Relaxed structures from a DFT study of these cases:
- N on Si's site with added H near the interface of HfO2 on Si(001)
- N on Si's site near the interface of HfO2 on Si(001)

They can include metastable forms and reference structures, such as a clean host or a free molecule. Learned potentials proposed many of the starting structures, and made any amorphous part.

A periodic cell (H4Hf39NO90Si103, charge -1), relaxed in r2SCAN:
237
Lattice="10.8885 0 0 0 10.8885 0 -0.3885 -0.5417 31.6355" pbc="T T T"
O 1.262 9.332 0.153
O 1.135 4.137 0.277
Si 7.595 8.384 0.399
Si 0.115 10.487 0.393
Si 5.312 10.707 0.42
Si 2.365 3.081 0.547
Si 10.824 5.194 0.648
Si 7.381 3.182 0.746
Si 5.777 4.986 0.723
Si 2.333 8.214 0.692
Si 1.184 1.318 1.676
Si 9.272 9.495 1.695
Si 6.464 1.341 1.848
Si 9.245 4.037 1.918
Si 3.917 4.127 1.932
Si 6.635 6.803 1.905
Si 3.866 9.506 1.873
Si 1.079 6.751 1.98
Si 7.944 -0.014 3.116
Si 10.663 2.607 3.14
Si 2.485 0.015 3.178
Si 5.213 8.13 3.233
Si 10.56 8.159 3.206
Si 5.142 2.668 3.289
Si 2.521 5.449 3.284
Si 7.985 5.472 3.301
Si 9.283 1.315 4.544
Si 1.119 4.02 4.533
Si 1.083 9.53 4.529
Si 6.59 9.525 4.536
Si 3.79 1.325 4.633
Si 6.555 4.07 4.582
Si 3.84 6.816 4.635
Si 9.308 6.813 4.661
Si 5.21 -0.025 5.924
Si 10.615 -0.032 5.934
Si 7.927 2.694 5.916
Si 10.682 5.401 5.931
Si 2.441 8.177 5.932
Si 2.43 2.693 5.968
Si 5.189 5.42 5.965
Si 7.904 8.173 5.956
Si 1.045 1.349 7.319
Si 6.562 1.338 7.303
Si 3.82 4.044 7.319
Si 9.283 4.065 7.275
Si 1.123 6.772 7.312
Si 6.539 6.811 7.306
Si 3.814 9.533 7.278
Si 9.262 9.511 7.33
Si 2.449 0.004 8.634
Si 7.928 5.44 8.619
Si 5.156 8.172 8.646
Si 7.893 -0.023 8.702
Si 5.196 2.687 8.681
Si 10.566 2.701 8.696
Si 2.468 5.399 8.686
Si 10.626 8.129 8.663
Si 3.805 1.321 10.034
Si 1.077 4.032 10.043
Si 6.593 4.089 9.992
Si 3.833 6.794 10.002
Si 9.259 6.771 10.032
Si 1.102 9.52 9.985
Si 9.202 1.355 10.101
Si 6.492 9.516 10.056
Si 5.272 5.486 11.323
Si 2.463 8.16 11.327
Si 10.663 0.002 11.369
Si 2.443 2.667 11.407
Si 10.603 5.394 11.4
Si 7.858 8.121 11.377
Si 5.09 -0.057 11.454
Si 7.799 2.726 11.483
Si 3.797 4.22 12.579
Si 9.184 9.576 12.632
Si 1.048 6.868 12.66
Si 1.211 1.196 12.825
Si 6.203 1.504 12.842
Si 9.299 4.017 12.82
Si 6.565 6.762 12.841
Si 3.731 9.428 12.825
Si 7.797 0.146 13.871
Si 2.558 5.613 13.953
Si 10.518 8.174 13.972
Si -0.083 2.674 14.117
Si 7.928 5.354 14.205
Si 5.149 8.095 14.202
Si 2.632 -0.03 14.32
Si 4.723 3.038 14.34
Si 1.679 3.902 15.231
Si 9.252 1.324 15.29
Si 1.098 9.372 15.345
Si 6.489 9.729 15.251
Si 9.437 6.69 15.426
N 3.265 2.969 15.476
Si 6.514 4.009 15.603
Si 3.89 6.64 15.691
Si 8.045 8.373 16.426
Si 10.344 10.559 16.507
Si 0.506 5.652 16.616
Si 1.947 7.571 16.619
Si 7.724 2.335 16.761
Si 5.399 0.299 16.891
Si 3.728 2.27 16.995
Si 5.176 5.048 17.241
O 9.16 9.483 17.184
O 6.748 1.145 17.404
O 6.944 7.678 17.367
H 8.403 3.009 17.904
O 4.358 3.645 17.869
O 10.64 0.382 17.981
O 2.487 1.921 18.003
H 2.049 7.978 18.045
O 4.966 10.044 18.014
O 0.085 5.261 18.131
O 5.779 5.721 18.615
Hf 6.025 7.99 19.102
Hf 9.298 10.22 19.27
Hf 1.1 1.362 19.355
O 7.778 8.978 19.444
O 1.734 10.261 19.549
O 3.956 7.897 19.581
O -0.198 2.811 19.744
Hf 3.735 10.009 19.713
O 8.701 6.15 19.846
O 8.181 0.889 19.883
Hf 10.224 4.83 19.907
O 4.436 1.077 20.014
O 6.121 3.001 20.137
Hf 4.097 3.189 20.214
O 10.196 8.738 20.271
O 2.601 4.569 20.449
Hf 6.945 4.945 20.48
O 8.629 3.77 20.648
O 5.545 9.693 20.644
O 10.584 0.37 20.749
Hf 6.365 0.86 20.808
O 6.624 7.101 20.774
O 2.184 1.998 20.986
O 4.917 5.057 21.096
Hf 3.397 6.605 21.133
Hf 8.497 7.844 21.166
Hf 9.32 1.997 21.355
O 0.437 5.263 21.505
Hf 0.917 9.582 21.468
O 1.588 7.64 21.577
O 2.999 10.086 21.656
O 7.662 9.936 21.911
O 7.429 1.925 22.203
Hf 1.752 3.787 22.238
O 4.113 2.894 22.276
O 4.493 7.655 22.325
O 9.21 6.323 22.422
O -0.129 2.811 22.542
O 6.994 4.918 22.525
O 5.334 0.477 22.67
Hf 3.299 0.886 22.718
O 10.208 8.707 22.8
Hf 5.767 9.099 22.765
O 3.091 5.43 22.928
Hf 0.231 6.744 22.981
Hf 5.092 4.528 23.236
O 7.491 7.967 23.246
O 1.095 -0.293 23.295
O 9.317 0.757 23.406
O 2.107 2.241 23.652
Hf 8.687 9.758 23.716
Hf 7.91 6.017 24.024
Hf 0.284 1.472 24.087
Hf 6.857 1.49 24.097
O 0.919 5.035 24.053
O 1.691 7.724 24.339
O 6.073 3.252 24.422
O 3.367 -0.245 24.476
O 5.794 5.999 24.519
O 6.744 10.358 24.465
O 9.999 6.66 24.837
O 5.028 8.592 24.754
Hf 2.671 5.988 24.943
O 3.727 4.238 25.094
O 8.606 4.427 25.227
Hf 1.716 9.584 25.247
O 0.314 2.863 25.539
O 5.18 1.345 25.595
O 8.931 9.618 25.707
O 0.807 0.413 25.808
O 8.063 1.514 25.773
Hf -0.31 4.804 25.765
O 7.713 7.055 25.851
Hf 4.839 10.282 25.887
Hf 5.734 7.258 26.1
Hf 4.43 2.993 26.418
O 1.47 5.661 26.55
O 3.715 6.839 26.48
Hf 9.48 7.775 26.569
O 0.411 8.718 26.725
Hf 7.848 3.287 26.845
O 3.108 9.499 26.778
O 5.984 4.182 26.913
O 6.276 9.195 27.06
Hf 8.062 -0.145 27.308
Hf 0.529 1.83 27.361
O 2.562 2.694 27.352
O 9.826 3.383 27.357
O 9.953 5.994 27.512
O 4.549 0.326 27.937
O 9.87 0.498 27.859
O 7.141 1.69 28.018
Hf 2.401 6.683 28.119
O 6.169 6.726 28.115
O 8.958 8.899 28.213
O 1.48 0.229 28.565
O 7.875 4.318 28.745
O 3.731 5.286 28.66
Hf -0.025 9.726 28.7
O 4.782 2.946 28.796
Hf 3.164 9.943 28.8
Hf 5.91 4.886 28.894
Hf 10.147 4.632 29.019
O 1.678 8.473 29.005
O 0.582 2.986 29.091
O 6.978 -0.458 29.204
Hf 2.556 3.629 29.163
O 1.26 5.379 29.188
O 4.386 8.409 29.213
Hf 6.37 8.475 29.18
Hf 5.69 1.159 29.284
O 7.467 7.356 30.511
O 10.202 10.268 30.505
O 4.412 -0.051 30.618
O 2.772 2.452 30.766
O 5.355 4.879 30.799
H 7.203 2.297 30.897
O 9.772 5.141 30.897
H 2.601 6.987 31.178
O 6.045 9.016 31.584

A periodic cell (H4Hf39NO90Si103, net moment 1 μB), relaxed in r2SCAN:
237
Lattice="10.8885 0 0 0 10.8885 0 -0.3885 -0.5417 31.6355" pbc="T T T"
O 1.262 9.34 0.156
O 1.136 4.143 0.278
Si 7.596 8.389 0.4
Si 0.114 10.494 0.394
Si 5.312 10.71 0.419
Si 2.365 3.087 0.543
Si 10.824 5.2 0.645
Si 7.382 3.186 0.744
Si 5.778 4.988 0.722
Si 2.332 8.221 0.69
Si 1.184 1.325 1.672
Si 9.272 9.5 1.694
Si 6.463 1.346 1.846
Si 9.245 4.043 1.915
Si 3.916 4.132 1.929
Si 6.634 6.808 1.902
Si 3.866 9.512 1.871
Si 1.077 6.757 1.976
Si 7.944 -0.008 3.111
Si 10.662 2.612 3.134
Si 2.484 0.023 3.171
Si 5.213 8.135 3.227
Si 10.559 8.165 3.202
Si 5.142 2.674 3.284
Si 2.521 5.455 3.278
Si 7.985 5.478 3.295
Si 9.282 1.322 4.536
Si 1.118 4.027 4.525
Si 1.083 9.537 4.52
Si 6.589 9.531 4.528
Si 3.787 1.334 4.626
Si 6.554 4.077 4.574
Si 3.839 6.822 4.627
Si 9.306 6.82 4.654
Si 5.207 -0.02 5.911
Si 10.615 -0.025 5.923
Si 7.927 2.702 5.905
Si 10.681 5.407 5.92
Si 2.44 8.183 5.92
Si 7.903 8.179 5.947
Si 2.428 2.703 5.961
Si 5.189 5.427 5.955
Si 6.556 1.346 7.284
Si 1.044 1.356 7.306
Si 3.819 4.056 7.31
Si 9.281 4.073 7.263
Si 1.12 6.781 7.296
Si 6.54 6.817 7.296
Si 3.815 9.537 7.266
Si 9.263 9.518 7.317
Si 2.448 0.008 8.616
Si 7.929 5.447 8.609
Si 10.623 8.132 8.649
Si 5.157 8.179 8.634
Si 7.886 -0.016 8.676
Si 5.198 2.698 8.666
Si 10.565 2.71 8.679
Si 2.464 5.415 8.671
Si 3.805 1.327 10.009
Si 1.072 4.049 10.022
Si 6.591 4.098 9.981
Si 3.836 6.802 9.992
Si 9.258 6.777 10.023
Si 1.102 9.524 9.966
Si 6.502 9.518 10.038
Si 9.183 1.369 10.069
Si 10.62 -0.011 11.32
Si 5.27 5.491 11.317
Si 2.449 8.156 11.317
Si 5.114 -0.031 11.422
Si 2.457 2.695 11.368
Si 10.602 5.402 11.392
Si 7.858 8.122 11.371
Si 7.799 2.739 11.468
Si 3.807 4.217 12.577
Si 9.181 9.575 12.633
Si 1.118 1.278 12.725
Si 1.056 6.857 12.667
Si 6.22 1.508 12.829
Si 9.285 4.036 12.81
Si 6.562 6.767 12.834
Si 3.803 9.404 12.775
Si 7.795 0.141 13.871
Si 2.559 5.59 13.958
Si 10.512 8.16 13.965
Si 2.381 -0.179 14.067
Si -0.114 2.696 14.121
Si 7.917 5.359 14.203
Si 5.158 8.088 14.221
Si 4.732 3.01 14.323
Si 1.685 3.864 15.223
Si 9.241 1.326 15.289
Si 6.495 9.724 15.258
N 3.249 2.852 15.431
Si 9.433 6.682 15.437
Si 1.055 9.331 15.418
Si 6.509 4.002 15.6
Si 3.892 6.618 15.688
Si 8.038 8.362 16.446
Si 10.312 10.572 16.532
Si 0.5 5.621 16.623
Si 1.96 7.529 16.646
Si 7.727 2.342 16.772
Si 5.422 0.284 16.925
Si 3.713 2.239 16.993
Si 5.169 5.025 17.242
O 9.147 9.481 17.188
O 6.757 1.148 17.413
O 6.929 7.656 17.363
O 4.339 3.618 17.831
H 8.41 3.017 17.909
O 10.619 0.384 17.994
O 2.458 1.878 17.965
O 4.983 10.015 18.017
O 0.074 5.234 18.13
H 2.058 7.949 18.065
O 5.752 5.702 18.611
Hf 6.017 7.983 19.112
Hf 9.291 10.216 19.296
Hf 1.099 1.36 19.374
O 7.775 8.967 19.435
O 1.729 10.252 19.548
O 3.952 7.893 19.581
O -0.202 2.805 19.746
Hf 3.732 10.007 19.727
O 8.693 6.136 19.843
O 8.177 0.888 19.891
Hf 10.217 4.821 19.923
O 4.447 1.072 19.983
O 6.125 2.999 20.131
Hf 4.105 3.185 20.251
O 10.189 8.73 20.285
O 2.606 4.564 20.453
Hf 6.948 4.932 20.499
O 5.547 9.684 20.644
O 8.633 3.763 20.672
O 10.584 0.365 20.753
Hf 6.362 0.848 20.817
O 6.619 7.088 20.773
O 2.194 1.995 20.985
O 4.921 5.048 21.112
Hf 3.398 6.601 21.144
Hf 8.489 7.837 21.176
Hf 9.317 1.986 21.377
O 0.439 5.264 21.507
Hf 0.919 9.576 21.479
O 1.592 7.638 21.581
O 3.004 10.081 21.656
O 7.67 9.927 21.901
O 7.42 1.915 22.215
Hf 1.748 3.791 22.249
O 4.126 2.876 22.289
O 4.495 7.654 22.329
O 9.212 6.324 22.42
O -0.127 2.813 22.544
O 6.999 4.907 22.537
O 5.324 0.459 22.669
Hf 3.287 0.868 22.747
O 10.223 8.713 22.817
Hf 5.768 9.097 22.778
O 3.093 5.426 22.933
Hf 0.232 6.745 22.989
O 7.495 7.966 23.244
O 1.119 -0.274 23.284
Hf 5.093 4.528 23.254
O 9.331 0.752 23.392
O 2.108 2.249 23.657
Hf 8.69 9.76 23.721
Hf 7.916 6.016 24.032
Hf 0.286 1.475 24.095
Hf 6.845 1.489 24.111
O 0.92 5.034 24.055
O 1.693 7.724 24.341
O 6.07 3.252 24.445
O 3.366 -0.254 24.489
O 5.8 6.001 24.521
O 6.75 10.353 24.46
O 9.999 6.659 24.838
O 5.031 8.591 24.759
Hf 2.672 5.99 24.952
O 3.73 4.241 25.098
O 8.609 4.426 25.228
Hf 1.714 9.576 25.264
O 0.32 2.864 25.544
O 5.175 1.337 25.595
O 8.937 9.619 25.708
O 0.803 0.408 25.808
O 8.068 1.513 25.767
Hf -0.308 4.803 25.771
O 7.716 7.056 25.852
Hf 4.837 10.276 25.903
Hf 5.737 7.256 26.108
Hf 4.437 2.993 26.42
O 3.717 6.841 26.484
O 1.471 5.664 26.553
Hf 9.48 7.774 26.576
O 0.414 8.713 26.733
Hf 7.85 3.289 26.848
O 3.106 9.494 26.787
O 5.988 4.189 26.916
O 6.279 9.194 27.062
Hf 8.066 -0.144 27.311
Hf 0.533 1.83 27.367
O 2.567 2.695 27.352
O 9.828 3.383 27.359
O 9.953 5.992 27.513
O 4.548 0.323 27.94
O 9.872 0.499 27.862
O 7.137 1.689 28.009
Hf 2.403 6.686 28.125
O 6.175 6.728 28.119
O 8.959 8.9 28.216
O 1.48 0.23 28.567
O 7.877 4.315 28.747
O 3.734 5.29 28.663
Hf -0.025 9.728 28.707
O 4.785 2.947 28.793
Hf 3.163 9.944 28.813
Hf 5.912 4.888 28.896
Hf 10.149 4.631 29.021
O 1.679 8.476 29.015
O 0.585 2.987 29.092
O 6.98 -0.455 29.205
Hf 2.561 3.632 29.161
O 1.262 5.38 29.189
O 4.389 8.41 29.218
Hf 6.373 8.477 29.183
Hf 5.691 1.16 29.282
O 7.471 7.359 30.514
O 10.197 10.275 30.508
O 4.41 -0.048 30.619
O 2.775 2.455 30.765
O 5.354 4.882 30.801
H 7.202 2.3 30.897
O 9.77 5.147 30.897
H 2.603 6.993 31.18
O 6.046 9.021 31.587

A periodic cell (H4Hf39NO90Si103, charge -3), relaxed in r2SCAN:
237
Lattice="10.8885 0 0 0 10.8885 0 -0.3885 -0.5417 31.6355" pbc="T T T"
O 6.457 9.582 -0.001
O 1.279 9.338 0.147
O 1.132 4.141 0.298
Si 7.602 8.399 0.415
Si 0.124 10.489 0.38
Si 5.335 10.733 0.439
Si 2.359 3.083 0.571
Si 10.819 5.202 0.648
Si 5.787 4.993 0.717
Si 2.349 8.228 0.702
Si 7.389 3.19 0.757
Si 1.177 1.321 1.688
Si 9.286 9.506 1.703
Si 6.477 1.358 1.874
Si 3.923 4.14 1.936
Si 9.243 4.053 1.933
Si 6.633 6.813 1.911
Si 3.874 9.53 1.882
Si 1.081 6.763 1.978
Si 7.957 -0.002 3.131
Si 2.485 0.029 3.193
Si 10.657 2.619 3.152
Si 5.213 8.144 3.242
Si 10.569 8.171 3.214
Si 5.15 2.688 3.301
Si 2.522 5.462 3.289
Si 7.981 5.487 3.315
Si 1.113 4.037 4.543
Si 1.084 9.541 4.545
Si 6.592 9.539 4.544
Si 3.794 1.349 4.642
Si 9.284 1.329 4.564
Si 6.553 4.087 4.601
Si 3.837 6.831 4.645
Si 9.307 6.832 4.67
Si 5.209 -0.011 5.933
Si 7.923 2.707 5.934
Si 10.676 5.423 5.946
Si 10.618 -0.018 5.951
Si 2.43 2.717 5.974
Si 5.185 5.437 5.981
Si 2.438 8.188 5.95
Si 7.905 8.191 5.969
Si 1.068 1.356 7.323
Si 6.549 1.355 7.32
Si 3.799 4.078 7.337
Si 9.281 4.077 7.289
Si 1.113 6.795 7.339
Si 6.544 6.825 7.318
Si 3.82 9.541 7.291
Si 9.257 9.533 7.348
Si 7.918 5.446 8.639
Si 2.456 0.004 8.655
Si 7.888 -0.001 8.72
Si 5.16 2.702 8.684
Si 10.603 2.722 8.683
Si 2.458 5.44 8.728
Si 5.158 8.18 8.66
Si 10.616 8.156 8.694
Si 6.527 4.115 9.984
Si 1.105 9.54 10.026
Si 3.786 1.336 10.065
Si 9.233 1.397 10.07
Si 1.08 4.045 10.074
Si 3.825 6.846 10.054
Si 9.256 6.777 10.051
Si 6.477 9.528 10.069
Si 10.663 0.049 11.38
Si 7.823 2.77 11.387
Si 10.616 5.417 11.428
Si 5.191 5.463 11.369
Si 7.828 8.109 11.379
Si 2.451 8.197 11.414
Si 5.109 -0.016 11.474
Si 2.448 2.69 11.456
Si 9.232 9.53 12.582
Si 3.839 4.116 12.715
Si 1.169 6.752 12.748
Si 6.375 1.505 12.756
Si 9.214 4.068 12.773
Si 6.507 6.753 12.838
Si 1.101 1.341 12.882
Si 3.747 9.507 12.905
Si 7.847 0.075 13.803
Si 10.563 8.13 13.891
Si 10.632 2.81 14.148
Si 2.492 5.356 14.164
Si 7.904 5.406 14.221
Si 5.076 8.041 14.22
Si 5.069 2.922 14.309
Si 2.413 -0.029 14.359
Si 6.502 9.649 15.142
Si 9.158 1.335 15.258
Si 9.364 6.814 15.368
Si 0.992 9.325 15.367
N 4.003 2.515 15.511
Si 1.233 3.95 15.567
Si 6.558 4.091 15.677
Si 3.837 6.595 15.747
Si 3.42 1.162 16.255
Si 8.018 8.417 16.347
Si 10.269 10.593 16.459
Si 0.249 5.815 16.558
Si 1.875 7.561 16.632
Si 5.407 -0.019 16.828
Si 7.6 2.274 16.751
O 9.086 9.535 17.146
O 6.533 1.117 17.311
Si 5.128 5.1 17.345
O 6.978 7.695 17.321
O 2.464 1.34 17.62
O 10.603 0.364 17.944
H 8.324 2.779 17.945
H 1.981 8.005 18.048
O -0.088 5.471 18.119
O 5.147 9.787 18.076
O 4.227 4.015 18.162
O 5.937 5.833 18.628
Hf 6.058 7.987 19.052
Hf 1.164 1.304 19.174
Hf 9.303 10.185 19.238
O 7.81 8.935 19.442
O 1.746 10.219 19.53
O -0.136 2.82 19.62
O 3.967 7.895 19.602
Hf 3.768 10.019 19.683
O 8.165 0.854 19.807
O 4.444 1.089 19.91
Hf 10.237 4.843 19.855
O 8.695 6.172 19.902
Hf 4.091 3.265 20.027
O 6.123 3.014 20.153
O 10.227 8.724 20.249
Hf 6.946 5.002 20.442
O 8.624 3.762 20.489
O 2.584 4.631 20.459
O 10.608 0.372 20.675
Hf 6.356 0.944 20.741
O 5.546 9.747 20.68
O 2.218 2.047 20.805
O 6.618 7.183 20.856
O 4.922 5.089 21.053
Hf 3.398 6.603 21.106
Hf 9.371 2.026 21.179
Hf 8.523 7.841 21.183
Hf 0.918 9.567 21.428
O 0.418 5.236 21.501
O 1.584 7.634 21.579
O 2.992 10.136 21.625
O 7.734 9.858 21.911
O 7.541 1.918 22.122
O 4.071 2.927 22.231
Hf 1.777 3.76 22.164
O 4.456 7.662 22.344
O -0.134 2.747 22.476
O 7.002 4.926 22.486
O 9.213 6.285 22.455
O 5.403 0.57 22.633
Hf 3.378 0.929 22.646
Hf 5.808 9.036 22.694
O 10.187 8.65 22.775
O 3.1 5.406 22.924
Hf 0.236 6.708 22.97
Hf 5.104 4.482 23.175
O 1.017 -0.389 23.316
O 7.494 7.928 23.315
O 9.255 0.732 23.534
O 2.089 2.176 23.563
Hf 8.701 9.704 23.726
Hf 0.267 1.427 24.042
Hf 6.959 1.47 24.008
O 0.923 4.996 24.046
Hf 7.899 5.975 24.017
O 6.17 3.222 24.303
O 1.703 7.674 24.348
O 3.387 -0.25 24.408
O 6.721 10.347 24.428
O 5.769 5.955 24.513
O 5.037 8.563 24.732
Hf 2.687 5.926 24.913
O 10.007 6.628 24.85
O 3.738 4.16 25.086
O 8.613 4.383 25.218
Hf 1.735 9.565 25.184
O 0.301 2.816 25.504
O 5.189 1.366 25.558
Hf -0.309 4.765 25.743
O 8.886 9.564 25.729
O 0.842 0.394 25.792
O 8.031 1.464 25.815
Hf 4.886 10.284 25.8
O 7.704 6.977 25.886
Hf 5.721 7.234 26.069
Hf 4.394 2.933 26.441
O 1.478 5.583 26.535
O 3.709 6.793 26.475
Hf 9.471 7.734 26.564
O 0.403 8.703 26.701
O 3.147 9.479 26.72
Hf 7.836 3.248 26.824
O 5.967 4.12 26.901
O 6.285 9.186 27.042
Hf 8.054 -0.164 27.311
Hf 0.52 1.792 27.331
O 9.821 3.34 27.342
O 2.532 2.654 27.363
O 9.972 5.957 27.513
O 9.883 0.449 27.844
O 4.561 0.334 27.901
O 7.172 1.688 28.07
Hf 2.365 6.616 28.08
O 6.136 6.7 28.11
O 8.963 8.849 28.231
O 1.49 0.189 28.55
O 7.87 4.313 28.728
O 3.707 5.25 28.663
Hf -0.015 9.684 28.674
Hf 3.179 9.908 28.703
O 4.759 2.922 28.813
Hf 5.893 4.856 28.87
Hf 10.121 4.587 29.005
O 1.704 8.424 28.957
O 0.557 2.94 29.092
O 6.983 -0.479 29.2
Hf 2.524 3.592 29.171
O 1.241 5.331 29.193
Hf 6.405 8.454 29.153
Hf 5.684 1.137 29.278
O 4.44 8.463 29.261
O 7.476 7.367 30.532
O 10.215 10.251 30.489
O 4.461 -0.001 30.651
O 2.754 2.441 30.786
O 5.379 4.877 30.791
H 7.218 2.299 30.915
O 9.764 5.118 30.891
H 2.623 6.995 31.195

A periodic cell (H4Hf39NO90Si103, charge -3), relaxed in r2SCAN:
237
Lattice="10.8885 0 0 0 10.8885 0 -0.3885 -0.5417 31.6355" pbc="T T T"
O 6.546 9.629 0.043
O 1.346 9.341 0.142
O 1.181 4.143 0.301
Si 7.654 8.407 0.406
Si 0.174 10.471 0.374
Si 5.453 10.792 0.508
Si 2.398 3.069 0.559
Si 10.863 5.199 0.646
Si 5.842 4.975 0.713
Si 2.423 8.236 0.694
Si 7.46 3.182 0.772
Si 1.224 1.308 1.684
Si 9.351 9.481 1.71
Si 9.304 4.048 1.949
Si 3.982 4.106 1.928
Si 6.689 6.804 1.898
Si 3.949 9.541 1.878
Si 6.585 1.371 1.952
Si 1.151 6.758 1.964
Si 2.542 0.017 3.192
Si 8.045 -0.025 3.163
Si 10.716 2.603 3.16
Si 5.271 8.133 3.236
Si 10.636 8.15 3.218
Si 5.21 2.681 3.329
Si 2.582 5.439 3.277
Si 8.032 5.48 3.317
Si 1.179 4.015 4.546
Si 1.148 9.524 4.547
Si 9.36 1.309 4.585
Si 6.611 4.082 4.618
Si 3.897 6.809 4.638
Si 6.655 9.514 4.552
Si 3.854 1.326 4.653
Si 9.367 6.812 4.673
Si 5.266 -0.044 5.943
Si 7.98 2.684 5.939
Si 10.734 5.393 5.947
Si 2.497 8.16 5.947
Si 10.688 -0.042 5.964
Si 2.495 2.693 5.987
Si 5.239 5.424 5.993
Si 7.964 8.164 5.977
Si 1.139 1.322 7.335
Si 6.605 1.328 7.324
Si 9.341 4.047 7.295
Si 1.17 6.765 7.336
Si 6.6 6.802 7.331
Si 3.878 9.5 7.301
Si 3.86 4.058 7.353
Si 9.319 9.505 7.352
Si 7.973 5.415 8.641
Si 2.513 -0.043 8.668
Si 7.945 -0.034 8.718
Si 5.22 2.672 8.695
Si 10.669 2.688 8.683
Si 2.509 5.417 8.739
Si 5.205 8.135 8.685
Si 10.671 8.117 8.694
Si 6.596 4.083 9.997
Si 1.167 9.474 10.04
Si 3.833 1.303 10.064
Si 9.311 1.347 10.059
Si 1.131 4.02 10.08
Si 9.307 6.744 10.053
Si 3.878 6.789 10.095
Si 6.533 9.496 10.069
Si 10.716 -0.019 11.374
Si 7.914 2.726 11.369
Si 5.23 5.381 11.411
Si 10.657 5.383 11.438
Si 7.871 8.066 11.38
Si 5.16 -0.047 11.462
Si 2.491 2.657 11.456
Si 2.503 8.141 11.466
Si 9.278 9.476 12.587
Si 6.445 1.483 12.706
Si 3.927 3.979 12.784
Si 9.246 4.053 12.794
Si 1.195 6.685 12.796
Si 6.54 6.722 12.841
Si 1.149 1.283 12.861
Si 3.798 9.505 12.92
Si 7.874 0.035 13.775
Si 10.59 8.084 13.935
Si 10.652 2.717 14.122
Si 2.593 5.27 14.19
Si 7.865 5.332 14.238
Si 5.125 8.038 14.22
Si 5.014 2.547 14.304
Si 2.511 0.033 14.385
Si 9.15 1.302 15.244
Si 6.507 9.684 15.153
Si 9.369 6.729 15.389
Si 1.043 9.343 15.354
Si 1.31 3.769 15.582
Si 6.43 3.982 15.614
Si 3.872 6.602 15.744
Si 3.159 1.27 16.447
Si 8.02 8.4 16.372
Si 10.284 10.575 16.437
N 2.029 2.55 16.516
Si 0.328 5.739 16.598
Si 1.899 7.552 16.61
Si 7.626 2.315 16.739
Si 5.37 0.161 16.777
O 9.123 9.499 17.138
O 6.573 1.17 17.342
Si 5.125 5.105 17.331
O 6.925 7.756 17.333
O 10.583 0.398 17.901
H 8.39 2.859 17.893
O 2.78 0.677 18.025
H 1.979 7.953 18.037
O 5.086 9.93 17.996
O 4.223 3.988 18.105
O -0.013 5.485 18.161
O 5.902 5.862 18.599
Hf 5.974 8.105 19.054
Hf 1.097 1.306 19.176
Hf 9.285 10.219 19.218
O 7.766 9.008 19.422
O 3.888 7.974 19.544
Hf 3.627 10.169 19.537
O -0.191 2.855 19.598
O 1.57 10.138 19.568
O 8.159 0.896 19.785
Hf 10.199 4.87 19.87
O 8.658 6.213 19.865
Hf 4.084 3.316 20.023
O 4.412 1.163 20.096
O 6.109 3.071 20.113
O 10.158 8.753 20.25
O 2.55 4.672 20.428
Hf 6.905 5.039 20.406
O 8.587 3.809 20.507
O 10.583 0.431 20.649
O 5.475 9.786 20.579
Hf 6.349 0.919 20.741
O 2.162 2.088 20.763
O 6.557 7.247 20.816
O 4.881 5.141 21.016
Hf 3.344 6.656 21.042
Hf 9.331 2.064 21.175
Hf 8.471 7.872 21.156
Hf 0.874 9.564 21.425
O 0.383 5.256 21.497
O 1.531 7.64 21.565
O 2.933 10.184 21.562
O 7.645 9.927 21.884
O 7.493 1.953 22.104
Hf 1.754 3.79 22.146
O 4.025 2.99 22.205
O 4.396 7.697 22.296
O 9.162 6.307 22.423
Hf 3.375 0.969 22.541
O -0.162 2.783 22.463
O 6.949 4.985 22.456
O 5.388 0.566 22.631
Hf 5.74 9.066 22.629
O 10.111 8.664 22.758
O 3.062 5.449 22.894
Hf 0.181 6.727 22.957
Hf 5.062 4.537 23.148
O 0.949 -0.395 23.319
O 7.44 7.969 23.269
O 9.226 0.76 23.484
O 2.062 2.166 23.506
Hf 8.641 9.74 23.7
Hf 0.241 1.447 24.012
Hf 6.92 1.515 23.991
O 0.885 5.016 24.024
Hf 7.849 6.015 23.992
O 3.356 -0.231 24.348
O 6.124 3.263 24.267
O 1.653 7.694 24.324
O 6.691 10.393 24.446
O 5.722 5.992 24.495
O 5.012 8.586 24.685
O 9.957 6.645 24.826
Hf 2.644 5.948 24.882
O 3.691 4.184 25.062
Hf 1.698 9.598 25.122
O 8.563 4.415 25.189
O 5.158 1.407 25.541
O 0.265 2.836 25.476
Hf 10.53 4.779 25.715
O 8.863 9.593 25.696
Hf 4.864 10.318 25.732
O 0.822 0.422 25.775
O 8.013 1.512 25.781
O 7.654 7.013 25.864
Hf 5.671 7.272 26.054
Hf 4.353 2.966 26.425
O 1.43 5.583 26.502
O 3.66 6.806 26.46
Hf 9.433 7.759 26.535
O 0.362 8.726 26.675
O 3.131 9.474 26.651
Hf 7.792 3.288 26.804
O 5.924 4.165 26.875
O 6.236 9.216 27.013
Hf 8.013 -0.121 27.265
Hf 0.482 1.814 27.303
O 2.487 2.681 27.345
O 9.783 3.366 27.315
O 9.935 5.981 27.493
O 9.846 0.465 27.826
O 4.507 0.369 27.885
O 7.143 1.73 28.034
Hf 2.29 6.601 28.045
O 6.063 6.748 28.109
O 8.917 8.867 28.203
O 1.456 0.197 28.517
Hf -0.057 9.697 28.638
Hf 3.128 9.9 28.588
O 7.831 4.355 28.706
O 3.655 5.276 28.673
O 4.72 2.957 28.774
Hf 5.844 4.889 28.85
O 1.68 8.414 28.906
Hf 10.072 4.6 28.988
O 6.976 -0.432 29.148
O 0.511 2.946 29.078
Hf 6.414 8.503 29.136
Hf 2.48 3.598 29.16
O 1.187 5.332 29.178
Hf 5.646 1.166 29.253
O 4.467 8.625 29.335
O 7.485 7.393 30.509
O 10.234 10.215 30.488
O 4.636 0.174 30.787
O 2.747 2.428 30.753
O 5.395 4.855 30.787
H 7.292 2.266 30.942
O 9.772 5.093 30.899
H 2.688 7.001 31.183
